compound; space group; method; bulk modulus K [GPa]
La3YSb4; Cmmm; MACE-MPA-0 (machine-learned potential); 51
EuIr3B2; P6/mmm; HSE06 hybrid DFT; 246
Cd4Se2STe; Pm; Stillinger-Weber (force field); 52
Zr2PtPd; Amm2; MACE-MPA-0 (machine-learned potential); 134